HSE06 run on W2B3 [Imm2], (100) surface, 4.5 Å film (remark: doubtful) finished: work function = 5.05 eV
HSE12s run on tetragonal NbNiAl2 [I-4m2] finished: calculated E_gap = 0.00 eV